Simulation summary

Within HSE06 on r²SCAN geometries, an O atom (bonded to 1 In and 2 Zn; 3.71 Å from the defect) at an O vacancy holding two H (charge 0; as two H on metals; the missing O was bonded to 2 In, 1 Ga and 1 Zn; nearest metals Zn at 2.0 Å, Ga at 2.4 Å, In at 2.5 Å, In at 2.5 Å and Ga at 3.3 Å) in low-density amorphous InGaZnO₄ (4.75 g/cm³) (remark: such values missed their lab check; a learned potential made the glass) is found to have an electric quadrupole coupling constant C_Q of the O-17 nucleus of 4.56 MHz.